At the HSE level, Si-on-C substitution near the SiO2/4H-SiC interface in polar-face model 3 (0.7 Å deep in 4H-SiC from interface 1, SiO2 on the (0001) Si face, 4-fold Si-coordinated site) (remark: one site in one model) shows an integrated spin density in charge state 0 of 0.00 μ_B, a d_min of the Si atom (bond to O, q = 0) of 1.648 Å and an IAO-based partial atomic charge on Si at total charge 0 of 1.06 e. According to HSE06-D3//r2SCAN+rVV10, RuCp2 adsorbed on bare Si(111), with adatoms and rest atoms (2×2) (non-dissociative adsorption, θ = 0.65 nm⁻²) (remark: the same calculation in r2SCAN+rVV10 missed its lab check; partly dissociated, with a bond stretched by over 18%) has a ΔE_ads (negative means binding) of -2.22 eV. At the rev-vdW-DF2 level, the reaction HfH(NH2)(Cp)* → HfH(NH2)* + (Cp)* on Hf/N-terminated HfN(100) (remark: this method puts whole depositions too far uphill) shows a ΔE_rxn (species adsorbed separately) of 0.91 eV. At the PBEsol ΔSCF on r2SCAN geometries level, the Zr–N complex (Zr_Si–N_O) in alpha-quartz SiO2 (charge +1, atom: O with 1 N at 1.47 Å, 1 Si at 1.67 Å and 1 Zr at 2.66 Å, 1.4 Å from the defect) (remark: such values missed their lab check) shows an O 1s XPS chemical shift relative to the defect-free host of 1.18 eV. According to r2SCAN+rVV10, the reaction O-H* + SiH3(NiPr2) → O-SiH3* + HNiPr2 (first ligand exchange) on hydroxylated β-Ga2O3(010), with 5.8 terminal OH and 5.8 bridging OH per nm² (1.37 nm² cell) has a highest occupied level of the slab relative to the vacuum level before the reaction of -6.92 eV and a lowest unoccupied orbital energy of the unreacted slab on the vacuum scale of -3.52 eV. At the r2SCAN+rVV10//rev-vdW-DF2 level, MoF5 on Si-terminated tetragonal MoSi2(112) with 6.5 preadsorbed Cl atoms per nm² (A = 1.24 nm²) (remark: the same calculation in rev-vdW-DF2 missed its lab check on clean surfaces; the surface itself rearranges; the layer rearranges into a higher form than its reference, and a lower one may exist; may include a further rebuilding of the surface) shows a binding energy to the surface (negative if bound) of -1.63 eV. According to CCSD(T)//ωB97X-D3(BJ), dissociative electron ionisation of an isolated NbF4Cl molecule giving neutral NbF3Cl, F⁺ and 2 outgoing electrons (remark: not checked against measurements) has a thermochemical threshold at 0 K of 22.47 eV. According to RPBE, an ordered alloy with Ga substituting for 1 of 8 In atoms in indium phosphide InP (F-43m) (In7GaP8 (F-43m), uncharged cell, stretched in the [111] direction with all other strains free to relax) has a true tensile stress at 1% strain of 1.00 GPa, a true tensile stress at 2.5% strain of 2.44 GPa, a true tensile stress at 5% strain of 4.68 GPa, a true tensile stress at 7.5% strain of 6.58 GPa, a true tensile stress at 10% strain of 8.13 GPa and a true tensile stress at 12.5% strain of 8.88 GPa. At the CCSD(T)//ωB97X-D3(BJ) level, the gas-phase dissociative electron attachment e⁻ + Mg(NH2)(NEt2) → Mg(NEt2) + NH2⁻ (remark: not checked against measurements) shows a thermochemical threshold at 0 K of 2.95 eV. According to LAK on r2SCAN+rVV10 geometries, γ-InSe (R3m) with P on 3.12% of the Se sites (5.3×10²⁰ cm⁻³) (bulk layered crystal, periodic array of neutral dopants, site beside 3 In (in its layer's lower half, along z), at the undoped r2SCAN+rVV10 lattice, site symmetry 3m, no spin-orbit coupling) (remark: not checked against measurements; another form is close in energy, and other methods may prefer it) has a number of free holes contributed by each dopant atom of 1. At the r2SCAN+rVV10 level, the removal of one surface atom as GeO(g) on O/H-Ge(111) (one H atop every surface Ge, 2.4 O per nm²) (cell area 1.25 nm²) (remark: not checked against measurements; an upper bound) shows a lowest removal energy found among the sites, with any ligands supplied by the surface of 4.30 eV. At the r²SCAN level, Ge on Ga's site next to interstitial N in wurtzite GaN (P63mc) (net spin 2 μB at charge +2 and 1 μB at charge +1) (remark: the pair isn't bound at some charges; this method missed its lab check) shows a (2+/+) double donor level above the valence band of 0.67 eV and a (2+/+) double donor level below the conduction band of 1.69 eV. According to r2SCAN+rVV10//rev-vdW-DF2, CH3OH adsorbed on the (0001) face of ruthenium already covered with 1.3 cyclopentadienyl ligands per square nanometer (A = 1.59 nm²) (remark: the same calculation in rev-vdW-DF2 missed its lab check on clean surfaces) has a binding energy to the surface (negative if bound) of -0.83 eV. At the r2SCAN on r2SCAN+rVV10 geometries level, reacted MeOH (split into CH3O (on Ta) and H (on Ta)) on bare θ-TaN(0001), ending in Ta (adsorbate coverage of 1.12 per nm²) (remark: the surface is metastable, as it has a lower form; other products may be lower) shows a post-adsorption work function φ of 4.36 eV. According to PBE0-D3(BJ)//ωB97X-D3(BJ), the product complex of the gas-phase ligand exchange YCl3 + Al(N(CH3)2)3 → Y(N(CH3)2)Cl2 + Al(N(CH3)2)2Cl (spin singlet) (remark: not checked against measurements) has a H − H(separated reactants) at 298 K of -233.4 kJ mol⁻¹. At the transition-state theory on HSE06//r2SCAN+rVV10 with r2SCAN+rVV10's prefactor level, a single N adatom on bare MgO(100) (remark: the same calculation in r2SCAN+rVV10 missed its lab check on barriers; assumes that the spin changes freely along the path) shows a hopping rate per path in the easiest direction at 25 °C of 2.1 s⁻¹, a hopping rate per path in the easiest direction at 100 °C of 1500 s⁻¹, a hopping rate per path in the easiest direction at 250 °C of 2.6e+06 s⁻¹ and a hopping rate per path in the easiest direction at 400 °C of 1.7e+08 s⁻¹. At the HSE level, Pt on Al's site in α-Al2O3 (R-3c) (charge +2, spin 1/2, about C1 symmetry, nucleus: O with 3 Al at 1.91 to 2.10 Å and 1 Pt at 1.96 Å, 1.96 Å from the atom with the most spin) shows an isotropic hyperfine parameter a for ¹⁷O of -2.77 MHz, an A_dip(¹⁷O) (A∥ = A_iso + 2A_dip) of -5.51 MHz, an eQV_zz/h at the ¹⁷O nucleus of -6.45 MHz, an EFG asymmetry parameter η of 0.45, a N↑ − N↓ in the atom's Voronoi cell of 0.026 electrons and a PAW-sphere p spin population of the atom of 0.021 electrons. At the GGA-PBEsol level, Be-doped polar orthorhombic ZrO2 (Pca2₁) with Be on 3.12% of cation sites and charge-compensating vacancies on 1.56% of O sites ((001)-oriented film at 0% epitaxial strain, biaxial, one Zr31BeO63 special quasirandom structure, uniform switching in which polar layers become spacers and vice versa) (remark: not checked against measurements) shows a transition-state energy for polarization switching, relative to the initial polar state of 24.6 meV per formula unit, an energy offset of the reversed-polarization state from the starting state, without dopant migration of -4.8 meV per formula unit and a Ps = ΔP/2 along the c axis of 46.4 μC cm⁻². At the r2SCAN with semicore states level, an O atom (bonded to 3 Ga at 1.88 to 1.96 Å) in amorphous In-Ga-O with In:Ga = 1:2 (sample 3, generated by quenching, no defect introduced) (remark: such values missed their lab check; a learned potential made the glass) shows an oxygen-17 quadrupolar coupling C_Q of 6.35 MHz. At the HSE level, a regular Si-Si bond with added 2 H near the interface of SiO2 on relaxed Si0.5Ge0.5(001) (within Si0.5Ge0.5, 0.7 Å from interface no. 2) (remark: one site in one model; not checked against measurements) shows a ΔE_rxn for passivation at EF = (EC + EV)/2 of Si0.5Ge0.5 (molecular H2 reservoir, negative = exothermic) of -0.01 eV. At the HSE06 on r2SCAN+rVV10 geometries level, wurtzite AlN with 16.7% In and 16.7% La on the cation sublattice (cell relaxed to zero stress, single Al32In8La8N48 SQS, lowest-energy polarization inversion path found with no imposed uniformity, 48 f.u.) (remark: not checked against measurements) shows a transition-state energy for polarization switching, relative to the initial polar state of 37.0 meV per formula unit. At the r²SCAN level, Sn at the Σ3(112)[1-10] symmetric tilt GB in fcc Rh (substitutional solute on the Rh site, 1.41 atoms nm⁻²) shows a shortest Sn–Rh interatomic distance of 2.65 Å, a Bader-analysis charge state of the tin solute (negative = electrons gained) of 0.86 e and an increase in normal expansion over the pure, solute-free grain boundary of 0.06 Å. At the r²SCAN level, Mn in an interstitial position in copper oxide Cu2O (Pn-3m) shows a shortest Mn–O bond length, q = +2 of 2.10 Å. According to ωB97M-V/C-PCM//B3LYP-D4, the oxidation of the In–P bond in the InP cluster model In(OH)2(H2O)-PH2 by H2O2 in aqueous solution (explicit solvation by 4 extra H2O, etchant conc. 1 M, nonconcerted oxidation, alternate mechanism to the lowest found) (remark: this method missed its lab check; probably too high, as this functional overestimates saddles with a long O-O bond; the metal has fewer neighbors than in many solids, so may react far more easily than its film; the metal may hold too few waters; ωB97M-V's barriers on metals are below measured ones) has a ΔG‡(25 °C, largest rise from reactants or any earlier minimum) of 126.3 kJ mol⁻¹. At the LAK on r2SCAN geometries level, an O atom (bonded to 1 In, 1 Ga and 1 Zn; 2.90 Å from the defect) at an O vacancy holding one H (charge -1; as H on metal; the missing O was bonded to 1 In and 2 Ga; nearest metals Ga at 1.7 Å, Ga at 2.1 Å, Ga at 2.5 Å, In at 3.2 Å and In at 3.4 Å) in amorphous InGaZnO_x (In/Ga/Zn molar ratio 1/2/1) (remark: such values missed their lab check; a learned potential made the glass; metals trap two of the electrons, and in HSE06 such forms are almost never as stable as charge +1; includes a lasting rearrangement of the glass) shows an oxygen-17 quadrupolar coupling C_Q of -3.59 MHz. According to HSE, substitutional As on the N site in 2H-AlN (total spin moment of 1 μB in the +3 charge state and 2 μB in the +2 charge state) (remark: the spin is unsure) has a ΔQ (+3/+2) of 6.14 amu^½ Å and a maximum displacement of any atom between the q = +3 and q = +2 geometries of 0.66 Å. At the HSE level, the vacancy–Ge complex (V_O–Ge_Zr) in monoclinic ZrO2 (charge -1, spin 1/2, on the O site with 3 Zr at a mean 2.09 Å, about C1 symmetry, nucleus: O with 1 Ge at 1.88 Å and 2 Zr at 2.05 to 2.16 Å, 1.88 Å from the atom with the most spin) shows an isotropic hyperfine parameter a for ¹⁷O of -18.6 MHz, an A_dip(¹⁷O) (A∥ = A_iso + 2A_dip) of -5.66 MHz, an eQV_zz/h at the ¹⁷O nucleus of -3.34 MHz, an EFG asymmetry parameter η of 0.44, a N↑ − N↓ in the atom's Voronoi cell of 0.036 electrons and a net s-electron spin within the atom's projector augmented-wave sphere of 0.002 electrons. According to DD-RSH-CAM, Gd on In's site in InAl3P4 (P-43m) (an ordered alloy) has a single stable charge state of the dopant of 0.00 e. At the HSE06-D3(BJ)//r2SCAN+rVV10 level, the reaction Y(hfac)3* → Y(hfac)3(g) at the added Y atom (originally bonded to 6 F) on YF3(010) slab with one more YF3 unit (cell area 1.66 nm²) (remark: not checked against measurements) shows an energy required for desorption of the etch product of 2.18 eV. At the r2SCAN+rVV10//rev-vdW-DF2 level, the elementary step Si3H8* → SiH3SiH2SiH2* + H* on the Co/Si-terminated CoSi(100) surface precovered by 0.6 iPr-dad nm⁻² (1.56 nm² cell, iPr-dad: 1,4-diisopropyl-1,4-diazabutadiene) (remark: the same calculation in rev-vdW-DF2 missed its lab check on clean surfaces' barriers; the slab's lower magnetic state isn't used; the clean surface's value is doubtful; the clean surface's cell may differ in width) shows a transition-state energy relative to that on the clean surface, both referenced to the gas phase of 0.16 eV. At the r2SCAN-D4/SMD//B3LYP-D4 level, aqueous Ti-O scission with the HF/H3O⁺ pair as the etchant (Ti(OH)F2-OTi(OH)3 cluster for TiO2) (explicit solvation by 3 extra waters, 1 molar etchant in preassociated form, bond from metal to entering group formed first) (remark: this method missed its lab check; includes the metal's uptake of water; the metal may hold too few waters; forms with a further bridge, which can be much lower, were left out) shows a Gibbs energy change ΔG for forming the prereaction complex from the separated reactants at 25 °C of -43.1 kJ mol⁻¹, a G_rel of the Ti–F bond-forming, H-transfer transition state TS1 (25 °C, zero at separated reactants) of -19.5 kJ mol⁻¹, a Gibbs free energy at 25 °C of intermediate Int1 (after the metal binds a new ligand other than water, before bond cleavage) referenced to the infinitely separated reactants of -79.1 kJ mol⁻¹, a G_rel of the 2nd TS (2 H transfers, T = 25 °C, zero at isolated reactants) of -44.1 kJ mol⁻¹, a second-intermediate free energy referenced to the free reactants (bond not yet broken, entering group other than water bonded to the metal, 25 °C) of -52.1 kJ mol⁻¹ and a TS3 free energy vs. free reactants (Ti-O bond rupture, 25 °C) of -23.6 kJ mol⁻¹. At the HSE level, the H–vacancy complex (H_i–V_N) in beta-Si3N4 (N site type: 3 × Si at mean 1.74 Å, spin polarization 0 μB at q = -2 and 1 μB at q = -3) (remark: such barriers missed their lab check, and real ones can be far lower) shows a classical barrier for electron capture at charge state -2 (configuration-coordinate diagram) of 0.21 eV and a Marcus barrier for electron capture in charge state -2 of 0.21 eV.